Calculated properties

cubic VFe4Zn (space group F-43m) by r²SCAN -> ε2 at 3 eV excluding the intraband (Drude) term 18, ε2 at 5 eV excluding the intraband (Drude) term 7.0